Computed values

| formula | symmetry | functional | remark | energy relative to the composition-weighted average of LiTaO3 and LiNbO3 in their P-1 forms [meV atom⁻¹] |
|---|---|---|---|---|
| Li2TaNbO6 | P1 | DFT-LDA | doubtful: it includes the strain energy of another functional's geometry | 0.609 |